Calculated properties

InHCl2 in R-3m was studied in BEEF-vdW, where its volume per atom equals 34.8 Å^3/atom.
Rb2Ca2H4ClF in I4/mmm was studied in SG4, where its volume per atom equals 20.0 Å^3/atom.
Within HSE03+SOC, Hf2Mn in I4/mmm is found to have a volume per atom of 18.1 Å^3/atom.
BeInAlTeSe3 in P1 was studied in PBEsol, where its volume per atom equals 25.2 Å^3/atom.
Within WC, SrPtGe3 in I4mm is found to have a volume per atom of 20.4 Å^3/atom.
Within PBEsol+U, CsK2Co3Se6 in C2/m is found to have a volume per atom of 21.5 Å^3/atom.
Pt2B in P4/mmm was studied in MS-B86bl, where its volume per atom equals 12.8 Å^3/atom.
NdIrSi3 in I4mm was studied in SevenNet-0 (machine-learned potential), where its volume per atom equals 18.0 Å^3/atom.
TiAl (titanium aluminide) in P4/mmm was studied in OFR2, where its volume per atom equals 16.4 Å^3/atom.
Rb2TaNbS6 in Imm2 was studied in HISS+SOC (remark: doubtful: the cells may differ in a second way, such as a distortion that only some of them made, so their differences needn't come from the stated change), where its volume per atom equals 27.3 Å^3/atom.
Within r2SCAN, Ca2In3GaTe8 in Pm ((010) plane strained biaxially by +2.4%) is found to have a volume per atom of 35.4 Å^3/atom.
Within r2SCAN, Ca3Se2Te in P-3m1 is found to have a volume per atom of 28.3 Å^3/atom.
Within PET-OMat-S (machine-learned potential), Ti3Sn in Pm-3m (-0.8% biaxial strain in the (001) plane) is found to have a volume per atom of 18.0 Å^3/atom.
Ru2Co2Ni in P2/m ((001) plane strained biaxially by -1%) was studied in PBEsol, where its volume per atom equals 11.7 Å^3/atom.
Within rSCAN, La2Al2Te in R-3m is found to have a volume per atom of 29.0 Å^3/atom.
Within rev-vdW-DF2, Bi2Si2O7 in C2/m (P = 12 GPa) is found to have a volume per atom of 12.0 Å^3/atom.